Computed values

GGA-PBEsol gives a neutral Sn-on-Ti antisite in TiMn4Sn [F-43m] (24-atom cell) a mean outward relaxation of the nearest neighbours around the defect of 0.026 Å and a displacement d_max of the most displaced host atom of 0.078 Å. r²SCAN predicts that a neutral missing In atom (next to 3 As and 1 P) in In₅Ga₃P₃As₅ [#25] (32-atom host supercell) has a mean outward relaxation of the nearest neighbours around the defect of -0.257 Å and a displacement d_max of the most displaced host atom of 0.303 Å. r²SCAN gives a neutral In-on-Na antisite defect (site 1 of 2) in Na₂InBiI₆ [#146] (40-atom host supercell) a mean outward relaxation of the nearest neighbours around the defect of 0.210 Å and a displacement d_max of the most displaced host atom of 0.341 Å. r²SCAN predicts that a neutral missing Bi atom in Ti₃Bi [#223] (32-atom host supercell) has a mean outward relaxation of the nearest neighbours around the defect of -0.082 Å and a displacement d_max of the most displaced host atom of 0.082 Å. r²SCAN gives a neutral missing Co atom in TiCoAl [#107] (27-atom host supercell) (remark: doubtful: the result may have an error that comes from the set-up or the analysis) a mean outward relaxation of the nearest neighbours around the defect of -0.019 Å. r²SCAN gives a neutral missing Au atom (4-fold site) in Sr₂Au₃CuGa₄ [#21] (30-atom host supercell) a mean outward relaxation of the nearest neighbours around the defect of -0.262 Å and a displacement d_max of the most displaced host atom of 0.315 Å. r²SCAN gives a neutral missing Ru atom in Ru₂Pt₂NiAl₅ [#123] (40-atom host supercell) a mean outward relaxation of the nearest neighbours around the defect of 0.005 Å and a displacement d_max of the most displaced host atom of 0.056 Å. rVV10 predicts that a neutral missing Sn atom (next to 3 S) in ordered SnS₀.₅Se₀.₅ [#160] (28-atom host supercell) has a mean outward relaxation of the nearest neighbours around the defect of 0.229 Å and a displacement d_max of the most displaced host atom of 0.234 Å.